Within r2SCAN+rVV10, the reaction Ca* + BCl3(g) → [1 B in Ca's place, with 1 Cl adsorbed]* + CaCl2(g) at a top Ca atom (originally bonded to 5 O) on adsorbate-free CaO(100) (1.37 nm² cell) (remark: not checked against measurements) is found to have a conversion energy ΔE_conv of -1.20 eV. Within rev-vdW-DF2//r2SCAN+rVV10, the reaction Hf* + ZrCl4(g) → [1 Zr in Hf's place]* + HfCl4(g) at a top Hf atom (originally bonded to 6 O) on adsorbate-free m-HfO2(-111) (1.31 nm² cell) (remark: not checked against measurements) is found to have a conversion energy ΔE_conv of -0.01 eV. Within rev-vdW-DF2//r2SCAN+rVV10, the reaction Al* + MoF6(g) → [1 Mo in Al's place, with 3 F adsorbed]* + AlF3(g) at a top Al atom (originally bonded to 3 O) on unmodified α-Al2O3(0001) surface (1.37 nm² cell) (remark: not checked against measurements) is found to have a conversion energy ΔE_conv of -4.14 eV. The reaction Ga* + WF6(g) → [1 W in Ga's place, with 3 F adsorbed]* + GaF3(g) at a top Ga atom (originally bonded to 3 O) on Ga2O3(010) (β phase, bare surface) (1.37 nm² cell) was studied in r2SCAN+rVV10 (remark: not checked against measurements; the surface is metastable, as it has a lower form), where its conversion energy ΔE_conv equals -3.14 eV.